Calculations on Zr<sub>2</sub>MnIr<sub>2</sub>CuAl<sub>2</sub> [No. 115] with HSE06 yield an average volume per atom of 15 Å³/atom.
Calculations on C<sub>17</sub>H<sub>10</sub>N<sub>5</sub>O<sub>8</sub>Se<sub>4</sub> [No. 2] with DD-r2SCANH (remark: doubtful: the k-mesh, or the interpolation on it, may be too coarse) yield a calculated band-gap energy of 1.6 eV.